Relaxed structures from a DFT study of W(CO)6 adsorbed on bare Pd(111)

They can include metastable forms and reference structures, such as a clean host or a free molecule. Learned potentials proposed many of the starting structures, and made any amorphous part.

A slab (C6O6Pd64W), relaxed in r2SCAN+rVV10 with the first 32 atoms held:
77
Lattice="11.0037 0 0 -5.5019 9.5295 0 0 0 28" pbc="T T F"
Pd 0 1.589 5
Pd 2.751 1.589 5
Pd 5.503 1.589 5
Pd 8.254 1.589 5
Pd -1.375 3.971 5
Pd 1.375 3.971 5
Pd 4.127 3.971 5
Pd 6.878 3.971 5
Pd -2.751 6.354 5
Pd 0 6.354 5
Pd 2.751 6.354 5
Pd 5.503 6.354 5
Pd -4.127 8.736 5
Pd -1.375 8.736 5
Pd 1.375 8.736 5
Pd 4.127 8.736 5
Pd 1.375 0.794 7.246
Pd 4.127 0.794 7.246
Pd 6.878 0.794 7.246
Pd 9.629 0.794 7.246
Pd 0 3.177 7.246
Pd 2.751 3.177 7.246
Pd 5.503 3.177 7.246
Pd 8.254 3.177 7.246
Pd -1.375 5.559 7.246
Pd 1.375 5.559 7.246
Pd 4.127 5.559 7.246
Pd 6.878 5.559 7.246
Pd -2.751 7.942 7.246
Pd 0 7.942 7.246
Pd 2.751 7.942 7.246
Pd 5.503 7.942 7.246
Pd -1.357 2.377 9.461
Pd 1.385 2.39 9.477
Pd 4.129 2.38 9.466
Pd 6.886 2.382 9.469
Pd -2.749 4.774 9.488
Pd 0.001 4.788 9.504
Pd 2.751 4.766 9.463
Pd 5.508 4.763 9.47
Pd -4.116 7.149 9.518
Pd -1.385 7.138 9.525
Pd 1.355 7.135 9.495
Pd 4.126 7.144 9.466
Pd -5.462 9.513 9.504
Pd -2.743 9.521 9.519
Pd -0.011 9.517 9.478
Pd 2.749 9.515 9.479
Pd 0.027 1.603 11.731
Pd 2.765 1.615 11.74
Pd 5.515 1.593 11.702
Pd 8.305 1.59 11.722
Pd -1.354 3.929 11.716
Pd 6.855 3.901 11.727
Pd 1.375 3.993 11.733
Pd 4.11 3.968 11.713
Pd 2.748 6.343 11.712
Pd 5.465 6.342 11.719
Pd 4.168 8.734 11.722
Pd 1.49 8.782 11.717
Pd -2.801 6.256 11.844
Pd -1.343 8.781 11.805
Pd -0.053 6.366 11.896
Pd -4.103 8.743 11.892
C -0.322 7.866 13.306
C -3.265 5.759 13.744
O 0.706 8.269 13.806
C -4.281 8.997 13.834
O 7.277 4.746 14.121
W -2.463 7.716 14.168
O 0.44 0.116 14.415
C -1.844 9.44 15.045
C -1.201 6.722 15.366
O 4.001 0.859 15.581
C -3.696 7.44 15.725
O -0.504 6.167 16.083
O 6.619 7.265 16.618

A slab (C6O6Pd64W), relaxed in r2SCAN+rVV10 with the first 32 atoms held:
77
Lattice="11.0037 0 0 -5.5019 9.5295 0 0 0 28" pbc="T T F"
Pd 0 1.589 5
Pd 2.751 1.589 5
Pd 5.503 1.589 5
Pd 8.254 1.589 5
Pd -1.375 3.971 5
Pd 1.375 3.971 5
Pd 4.127 3.971 5
Pd 6.878 3.971 5
Pd -2.751 6.354 5
Pd 0 6.354 5
Pd 2.751 6.354 5
Pd 5.503 6.354 5
Pd -4.127 8.736 5
Pd -1.375 8.736 5
Pd 1.375 8.736 5
Pd 4.127 8.736 5
Pd 1.375 0.794 7.246
Pd 4.127 0.794 7.246
Pd 6.878 0.794 7.246
Pd 9.629 0.794 7.246
Pd 0 3.177 7.246
Pd 2.751 3.177 7.246
Pd 5.503 3.177 7.246
Pd 8.254 3.177 7.246
Pd -1.375 5.559 7.246
Pd 1.375 5.559 7.246
Pd 4.127 5.559 7.246
Pd 6.878 5.559 7.246
Pd -2.751 7.942 7.246
Pd 0 7.942 7.246
Pd 2.751 7.942 7.246
Pd 5.503 7.942 7.246
Pd 5.51 -0.001 9.469
Pd -1.37 2.38 9.464
Pd 1.38 2.381 9.47
Pd 4.135 2.404 9.503
Pd 6.883 2.377 9.468
Pd -2.747 4.763 9.469
Pd 0.016 4.762 9.478
Pd 2.773 4.755 9.525
Pd 5.497 4.761 9.52
Pd -1.369 7.132 9.487
Pd 1.408 7.127 9.487
Pd 4.135 7.132 9.526
Pd 6.859 7.126 9.492
Pd -2.747 9.523 9.461
Pd 2.765 9.52 9.472
Pd 5.502 9.522 9.473
Pd 5.529 1.545 11.732
Pd 0.009 1.577 11.721
Pd 2.748 1.553 11.711
Pd 8.279 1.575 11.72
Pd -1.36 3.948 11.714
Pd 1.378 3.934 11.74
Pd 6.915 3.94 11.712
Pd -2.714 6.357 11.741
Pd -0.007 6.354 11.738
Pd -1.36 8.735 11.725
Pd 1.39 8.744 11.708
Pd -4.106 8.751 11.708
Pd 2.744 6.348 11.837
Pd 4.139 8.742 11.755
Pd 4.148 3.902 11.913
Pd 5.54 6.37 11.864
C 6.179 6.117 13.707
C 2.102 6.2 13.682
C 4.621 3.486 13.815
O 7.283 6.277 14.094
O 1.024 6.467 14.088
O 4.988 2.454 14.232
W 4.115 5.575 14.297
C 3.973 7.409 15.127
C 2.785 4.673 15.492
O 3.914 8.427 15.647
C 5.249 5.204 15.909
O 2.057 4.135 16.191
O 5.875 5.01 16.842

A slab (C6O6Pd64W), relaxed in r2SCAN+rVV10 with the first 32 atoms held:
77
Lattice="11.0037 0 0 -5.5019 9.5295 0 0 0 28" pbc="T T F"
Pd 0 1.589 5
Pd 2.751 1.589 5
Pd 5.503 1.589 5
Pd 8.254 1.589 5
Pd -1.375 3.971 5
Pd 1.375 3.971 5
Pd 4.127 3.971 5
Pd 6.878 3.971 5
Pd -2.751 6.354 5
Pd 0 6.354 5
Pd 2.751 6.354 5
Pd 5.503 6.354 5
Pd -4.127 8.736 5
Pd -1.375 8.736 5
Pd 1.375 8.736 5
Pd 4.127 8.736 5
Pd 1.375 0.794 7.246
Pd 4.127 0.794 7.246
Pd 6.878 0.794 7.246
Pd 9.629 0.794 7.246
Pd 0 3.177 7.246
Pd 2.751 3.177 7.246
Pd 5.503 3.177 7.246
Pd 8.254 3.177 7.246
Pd -1.375 5.559 7.246
Pd 1.375 5.559 7.246
Pd 4.127 5.559 7.246
Pd 6.878 5.559 7.246
Pd -2.751 7.942 7.246
Pd 0 7.942 7.246
Pd 2.751 7.942 7.246
Pd 5.503 7.942 7.246
Pd 2.751 -0.001 9.468
Pd 8.252 0.006 9.473
Pd -1.366 2.408 9.505
Pd 1.387 2.392 9.488
Pd 4.132 2.382 9.471
Pd 6.885 2.384 9.463
Pd -2.72 4.753 9.497
Pd 0.02 4.758 9.528
Pd 2.752 4.766 9.518
Pd 5.511 4.761 9.465
Pd -4.119 7.135 9.477
Pd -1.356 7.137 9.48
Pd 1.375 7.138 9.52
Pd 4.096 7.131 9.499
Pd 0.007 9.527 9.469
Pd 5.491 9.527 9.461
Pd 2.793 1.525 11.727
Pd 0 1.551 11.714
Pd 5.532 1.587 11.716
Pd 8.269 1.607 11.725
Pd 4.175 3.964 11.726
Pd 6.892 3.961 11.714
Pd -2.852 6.401 11.712
Pd 5.478 6.352 11.716
Pd -4.151 8.742 11.723
Pd -1.373 8.745 11.714
Pd 1.373 8.761 11.738
Pd 4.122 8.754 11.725
Pd 1.441 3.874 11.847
Pd -0.025 6.397 11.811
Pd -1.312 3.986 11.9
Pd 2.743 6.364 11.884
C -1.062 5.483 13.309
C 1.906 3.388 13.754
O -2.075 5.884 13.834
C 2.89 6.671 13.82
O 2.361 2.379 14.149
W 1.107 5.35 14.162
O 3.643 7.355 14.398
C 0.475 7.064 15.047
C -0.142 4.362 15.379
O 0.121 8.005 15.589
C 2.366 5.082 15.697
O -0.833 3.816 16.108
O 3.075 4.909 16.576

A slab (C6O6Pd64W), relaxed in r2SCAN+rVV10 with the first 32 atoms held:
77
Lattice="11.0037 0 0 -5.5019 9.5295 0 0 0 28" pbc="T T F"
Pd 0 1.589 5
Pd 2.751 1.589 5
Pd 5.503 1.589 5
Pd 8.254 1.589 5
Pd -1.375 3.971 5
Pd 1.375 3.971 5
Pd 4.127 3.971 5
Pd 6.878 3.971 5
Pd -2.751 6.354 5
Pd 0 6.354 5
Pd 2.751 6.354 5
Pd 5.503 6.354 5
Pd -4.127 8.736 5
Pd -1.375 8.736 5
Pd 1.375 8.736 5
Pd 4.127 8.736 5
Pd 1.375 0.794 7.246
Pd 4.127 0.794 7.246
Pd 6.878 0.794 7.246
Pd 9.629 0.794 7.246
Pd 0 3.177 7.246
Pd 2.751 3.177 7.246
Pd 5.503 3.177 7.246
Pd 8.254 3.177 7.246
Pd -1.375 5.559 7.246
Pd 1.375 5.559 7.246
Pd 4.127 5.559 7.246
Pd 6.878 5.559 7.246
Pd -2.751 7.942 7.246
Pd 0 7.942 7.246
Pd 2.751 7.942 7.246
Pd 5.503 7.942 7.246
Pd 5.506 0 9.47
Pd -1.367 2.379 9.47
Pd 1.38 2.38 9.463
Pd 4.134 2.377 9.469
Pd 6.883 2.4 9.5
Pd -0.004 4.76 9.477
Pd 2.758 4.764 9.47
Pd 5.521 4.764 9.521
Pd 8.246 4.751 9.52
Pd -1.396 7.126 9.482
Pd 1.376 7.131 9.487
Pd 4.159 7.126 9.498
Pd 6.881 7.131 9.527
Pd -5.49 9.522 9.475
Pd -2.754 9.52 9.469
Pd 2.759 9.52 9.462
Pd 5.501 1.537 11.736
Pd 0.017 1.578 11.726
Pd 2.75 1.572 11.714
Pd 8.285 1.553 11.713
Pd -1.361 3.929 11.743
Pd 1.38 3.948 11.714
Pd 4.105 3.945 11.709
Pd 0.04 6.358 11.738
Pd 2.747 6.354 11.74
Pd -1.364 8.739 11.697
Pd 1.401 8.733 11.727
Pd 4.137 8.749 11.718
Pd -2.723 6.349 11.827
Pd -4.117 8.742 11.754
Pd 6.873 3.899 11.897
Pd 5.491 6.366 11.881
C -2.033 6.096 13.641
C 4.9 6.163 13.748
C 6.381 3.465 13.786
O -0.935 6.326 14.025
O 5.979 2.433 14.178
O 3.821 6.374 14.17
W 6.958 5.522 14.293
C -3.835 7.333 15.161
C 8.286 4.57 15.449
O -3.737 8.337 15.701
C 5.834 5.144 15.913
O -1.987 4.005 16.123
O 5.216 4.943 16.85

A slab (C6O6Pd64W), relaxed in r2SCAN+rVV10 with the first 32 atoms held:
77
Lattice="11.0037 0 0 -5.5019 9.5295 0 0 0 28" pbc="T T F"
Pd 0 1.589 5
Pd 2.751 1.589 5
Pd 5.503 1.589 5
Pd 8.254 1.589 5
Pd -1.375 3.971 5
Pd 1.375 3.971 5
Pd 4.127 3.971 5
Pd 6.878 3.971 5
Pd -2.751 6.354 5
Pd 0 6.354 5
Pd 2.751 6.354 5
Pd 5.503 6.354 5
Pd -4.127 8.736 5
Pd -1.375 8.736 5
Pd 1.375 8.736 5
Pd 4.127 8.736 5
Pd 1.375 0.794 7.246
Pd 4.127 0.794 7.246
Pd 6.878 0.794 7.246
Pd 9.629 0.794 7.246
Pd 0 3.177 7.246
Pd 2.751 3.177 7.246
Pd 5.503 3.177 7.246
Pd 8.254 3.177 7.246
Pd -1.375 5.559 7.246
Pd 1.375 5.559 7.246
Pd 4.127 5.559 7.246
Pd 6.878 5.559 7.246
Pd -2.751 7.942 7.246
Pd 0 7.942 7.246
Pd 2.751 7.942 7.246
Pd 5.503 7.942 7.246
Pd 6.896 2.385 9.438
Pd 2.739 0.002 9.517
Pd -1.353 2.368 9.484
Pd 1.395 2.358 9.549
Pd 4.1 2.384 9.489
Pd -2.739 4.761 9.466
Pd 0.011 4.753 9.466
Pd 2.735 4.78 9.473
Pd 5.496 4.761 9.464
Pd -1.379 7.137 9.46
Pd -4.126 7.151 9.484
Pd 1.367 7.176 9.518
Pd 4.116 7.156 9.484
Pd -0.009 9.527 9.513
Pd 2.726 9.513 9.532
Pd 5.484 9.526 9.499
Pd 8.243 1.618 11.706
Pd 5.544 1.724 11.661
Pd -1.358 3.949 11.728
Pd 1.377 3.954 11.747
Pd 4.092 4.01 11.724
Pd 6.889 4.002 11.716
Pd -2.799 6.289 11.735
Pd -0.007 6.306 11.707
Pd 5.463 6.329 11.713
Pd 2.72 6.365 11.745
Pd -1.47 8.597 11.731
Pd -0.007 1.589 11.844
Pd -4.182 8.713 11.796
Pd 4.071 8.728 11.83
Pd 2.831 1.568 11.967
Pd 1.287 8.778 11.96
C 5.463 9.508 13.112
W 4.862 0.443 13.793
C -1.703 8.183 13.872
C 3.105 1.577 14.092
C 1.153 8.914 14.095
C 5.907 2.156 14.194
O -2.248 7.232 14.27
O 5.48 9.491 14.286
O 6.475 3.084 14.572
O 2.315 2.165 14.71
O 2.015 8.421 14.701
C 4.702 0.231 15.803
O 4.6 0.093 16.928

A slab (C6O6Pd64W), relaxed in rev-vdW-DF2 with the first 32 atoms held:
77
Lattice="11.0752 0 0 -5.5376 9.5914 0 0 0 28.182" pbc="T T F"
Pd 0 1.599 5.033
Pd 2.769 1.599 5.033
Pd 5.539 1.599 5.033
Pd 8.308 1.599 5.033
Pd -1.384 3.997 5.033
Pd 1.384 3.997 5.033
Pd 4.154 3.997 5.033
Pd 6.923 3.997 5.033
Pd -2.769 6.395 5.033
Pd 0 6.395 5.033
Pd 2.769 6.395 5.033
Pd 5.539 6.395 5.033
Pd -4.154 8.793 5.033
Pd -1.384 8.793 5.033
Pd 1.384 8.793 5.033
Pd 4.154 8.793 5.033
Pd 1.384 0.799 7.293
Pd 4.154 0.799 7.293
Pd 6.923 0.799 7.293
Pd 9.692 0.799 7.293
Pd 0 3.198 7.293
Pd 2.769 3.198 7.293
Pd 5.539 3.198 7.293
Pd 8.308 3.198 7.293
Pd -1.384 5.595 7.293
Pd 1.384 5.595 7.293
Pd 4.154 5.595 7.293
Pd 6.923 5.595 7.293
Pd -2.769 7.994 7.293
Pd 0 7.994 7.293
Pd 2.769 7.994 7.293
Pd 5.539 7.994 7.293
Pd -1.37 2.396 9.521
Pd 1.391 2.407 9.536
Pd 4.152 2.397 9.527
Pd 6.928 2.397 9.524
Pd -2.77 4.81 9.549
Pd 2.765 4.798 9.525
Pd 5.539 4.796 9.528
Pd 4.15 7.193 9.526
Pd -0.014 9.58 9.537
Pd 2.767 9.581 9.536
Pd -0.002 4.821 9.563
Pd -4.145 7.198 9.583
Pd -1.398 7.188 9.587
Pd 1.361 7.184 9.553
Pd -5.499 9.576 9.564
Pd -2.765 9.583 9.581
Pd 0.018 1.614 11.796
Pd 2.777 1.627 11.809
Pd 5.546 1.609 11.773
Pd 8.348 1.604 11.792
Pd 6.893 3.934 11.785
Pd -1.369 3.961 11.786
Pd 1.377 4.022 11.806
Pd 4.132 3.997 11.787
Pd 2.76 6.387 11.784
Pd 5.495 6.385 11.791
Pd 1.487 8.839 11.783
Pd 4.186 8.792 11.79
Pd -2.828 6.299 11.932
Pd -1.355 8.838 11.885
Pd -0.06 6.415 11.967
Pd -4.133 8.8 11.98
C -0.326 7.925 13.404
C -3.265 5.802 13.854
O 0.708 8.321 13.912
C -4.272 9.085 13.938
O 7.364 4.788 14.265
W -2.469 7.774 14.263
O 0.502 0.161 14.533
C -1.848 9.481 15.182
C -1.214 6.763 15.467
O 4.034 0.828 15.752
C -3.714 7.489 15.819
O -0.524 6.197 16.195
O 6.669 7.306 16.719

A slab (C6O6Pd64W), relaxed in vdW-DF2 with the first 32 atoms held:
77
Lattice="11.5682 0 0 -5.7841 10.0183 0 0 0 29.4364" pbc="T T F"
Pd 0 1.671 5.257
Pd 2.892 1.671 5.257
Pd 5.785 1.671 5.257
Pd 8.677 1.671 5.257
Pd -1.446 4.175 5.257
Pd 1.445 4.175 5.257
Pd 4.339 4.175 5.257
Pd 7.231 4.175 5.257
Pd -2.892 6.68 5.257
Pd 0 6.68 5.257
Pd 2.892 6.68 5.257
Pd 5.785 6.68 5.257
Pd -4.339 9.184 5.257
Pd -1.446 9.184 5.257
Pd 1.445 9.184 5.257
Pd 4.339 9.184 5.257
Pd 1.445 0.835 7.618
Pd 4.339 0.835 7.618
Pd 7.231 0.835 7.618
Pd 10.123 0.835 7.618
Pd 0 3.34 7.618
Pd 2.892 3.34 7.618
Pd 5.785 3.34 7.618
Pd 8.677 3.34 7.618
Pd -1.446 5.844 7.618
Pd 1.445 5.844 7.618
Pd 4.339 5.844 7.618
Pd 7.231 5.844 7.618
Pd -2.892 8.349 7.618
Pd 0 8.349 7.618
Pd 2.892 8.349 7.618
Pd 5.785 8.349 7.618
Pd -1.442 2.505 9.936
Pd 1.453 2.5 9.947
Pd 4.332 2.499 9.944
Pd 7.231 2.505 9.933
Pd 0.003 5.016 9.948
Pd 2.894 5.009 9.944
Pd 5.787 5.014 9.943
Pd 1.44 7.508 9.946
Pd 4.345 7.513 9.943
Pd 2.894 10.016 9.934
Pd -2.887 5.059 9.989
Pd -4.316 7.524 10.035
Pd -1.458 7.518 10.037
Pd -5.736 9.993 9.995
Pd -2.892 9.997 10.037
Pd -0.043 9.991 9.981
Pd -0.004 1.696 12.293
Pd 2.891 1.698 12.325
Pd 5.801 1.69 12.27
Pd 8.689 1.666 12.303
Pd 7.224 4.141 12.277
Pd -1.42 4.153 12.286
Pd 1.458 4.177 12.315
Pd 4.335 4.174 12.306
Pd 0.027 6.658 12.335
Pd 2.893 6.666 12.309
Pd 5.756 6.661 12.307
Pd 1.477 9.176 12.273
Pd 4.311 9.182 12.286
Pd -1.422 9.194 12.546
Pd -2.889 6.642 12.575
Pd -4.365 9.2 12.582
C -0.983 9.434 14.527
C -3.106 6.18 14.579
C -4.861 9.286 14.588
O 8.306 5.101 15.02
O 5.71 9.719 15.034
O -0.038 9.965 14.987
W -2.879 8.355 15.169
C 2.934 0.029 16.34
C -1.406 7.51 16.333
C -4.167 7.619 16.595
O 2.936 0.952 17.032
O -0.608 7.04 17.02
O 6.705 7.22 17.42

A slab (C6O6Pd64W), relaxed in rev-vdW-DF2 with the first 32 atoms held:
77
Lattice="11.0752 0 0 -5.5376 9.5914 0 0 0 28.182" pbc="T T F"
Pd 0 1.599 5.033
Pd 2.769 1.599 5.033
Pd 5.539 1.599 5.033
Pd 8.308 1.599 5.033
Pd -1.384 3.997 5.033
Pd 1.384 3.997 5.033
Pd 4.154 3.997 5.033
Pd 6.923 3.997 5.033
Pd -2.769 6.395 5.033
Pd 0 6.395 5.033
Pd 2.769 6.395 5.033
Pd 5.539 6.395 5.033
Pd -4.154 8.793 5.033
Pd -1.384 8.793 5.033
Pd 1.384 8.793 5.033
Pd 4.154 8.793 5.033
Pd 1.384 0.799 7.293
Pd 4.154 0.799 7.293
Pd 6.923 0.799 7.293
Pd 9.692 0.799 7.293
Pd 0 3.198 7.293
Pd 2.769 3.198 7.293
Pd 5.539 3.198 7.293
Pd 8.308 3.198 7.293
Pd -1.384 5.595 7.293
Pd 1.384 5.595 7.293
Pd 4.154 5.595 7.293
Pd 6.923 5.595 7.293
Pd -2.769 7.994 7.293
Pd 0 7.994 7.293
Pd 2.769 7.994 7.293
Pd 5.539 7.994 7.293
Pd -1.365 2.385 9.544
Pd 4.124 2.4 9.549
Pd 6.94 2.401 9.496
Pd -2.759 4.793 9.522
Pd 0.008 4.787 9.526
Pd 2.751 4.812 9.533
Pd 5.529 4.794 9.523
Pd -4.157 7.199 9.541
Pd -1.391 7.189 9.525
Pd 4.14 7.204 9.543
Pd 2.757 0.004 9.582
Pd 1.402 2.374 9.607
Pd 1.373 7.225 9.578
Pd -0.012 9.59 9.578
Pd 2.741 9.577 9.591
Pd 5.518 9.59 9.555
Pd 5.573 1.736 11.728
Pd 8.29 1.632 11.779
Pd -1.373 3.98 11.801
Pd 1.382 3.984 11.815
Pd 4.117 4.039 11.796
Pd 6.928 4.027 11.78
Pd -2.823 6.332 11.795
Pd -0.01 6.353 11.779
Pd 2.734 6.412 11.813
Pd 5.497 6.373 11.785
Pd -1.484 8.658 11.826
Pd -0.008 1.603 11.909
Pd -4.213 8.774 11.863
Pd 4.097 8.789 11.894
Pd 2.849 1.583 12.05
Pd 1.292 8.843 12.048
C 5.494 9.575 13.19
W 4.902 0.475 13.888
C -1.703 8.264 13.962
C 3.133 1.604 14.192
C 1.16 8.999 14.201
C 5.939 2.172 14.394
O -2.244 7.323 14.406
O 5.509 9.558 14.373
O 2.341 2.182 14.829
O 6.498 3.087 14.828
O 2.016 8.507 14.83
C 4.71 0.223 15.897
O 4.588 0.065 17.026

A slab (C6O6Pd64W), relaxed in vdW-DF2 with the first 32 atoms held:
77
Lattice="11.5682 0 0 -5.7841 10.0183 0 0 0 29.4364" pbc="T T F"
Pd 0 1.671 5.257
Pd 2.892 1.671 5.257
Pd 5.785 1.671 5.257
Pd 8.677 1.671 5.257
Pd -1.446 4.175 5.257
Pd 1.445 4.175 5.257
Pd 4.339 4.175 5.257
Pd 7.231 4.175 5.257
Pd -2.892 6.68 5.257
Pd 0 6.68 5.257
Pd 2.892 6.68 5.257
Pd 5.785 6.68 5.257
Pd -4.339 9.184 5.257
Pd -1.446 9.184 5.257
Pd 1.445 9.184 5.257
Pd 4.339 9.184 5.257
Pd 1.445 0.835 7.618
Pd 4.339 0.835 7.618
Pd 7.231 0.835 7.618
Pd 10.123 0.835 7.618
Pd 0 3.34 7.618
Pd 2.892 3.34 7.618
Pd 5.785 3.34 7.618
Pd 8.677 3.34 7.618
Pd -1.446 5.844 7.618
Pd 1.445 5.844 7.618
Pd 4.339 5.844 7.618
Pd 7.231 5.844 7.618
Pd -2.892 8.349 7.618
Pd 0 8.349 7.618
Pd 2.892 8.349 7.618
Pd 5.785 8.349 7.618
Pd 7.234 2.504 9.922
Pd -2.88 5.005 9.933
Pd 0.01 5 9.945
Pd 2.871 5.029 9.95
Pd 5.772 5.011 9.935
Pd -1.451 7.516 9.941
Pd 2.882 0.006 10.009
Pd 5.773 0.001 10.013
Pd 11.546 0.002 9.979
Pd -1.423 2.492 9.963
Pd 1.469 2.479 10.037
Pd 4.313 2.501 9.982
Pd -4.345 7.527 9.956
Pd 4.322 7.529 9.966
Pd 1.435 7.552 10.001
Pd 2.86 10.002 10.017
Pd 8.656 1.712 12.279
Pd 5.82 1.803 12.308
Pd -1.429 4.158 12.32
Pd 1.441 4.157 12.335
Pd 4.293 4.221 12.302
Pd 7.244 4.222 12.281
Pd -2.943 6.629 12.288
Pd -0.015 6.64 12.29
Pd 2.851 6.704 12.332
Pd 5.74 6.652 12.298
Pd -1.544 9.063 12.35
Pd -4.404 9.161 12.401
Pd 4.269 9.182 12.439
Pd -0.013 1.674 12.453
Pd 2.988 1.645 12.593
Pd 1.33 9.243 12.604
C 5.734 9.997 13.749
W 5.076 0.452 14.576
C -1.776 8.664 14.805
C 3.266 1.568 14.884
C 6.143 2.23 14.919
C 1.124 9.385 14.874
O 5.752 9.98 14.93
O -2.323 7.721 15.208
O 6.705 3.163 15.313
O 2.428 2.123 15.479
O 1.99 8.875 15.472
C 5.029 0.379 16.653
O 5 0.333 17.8
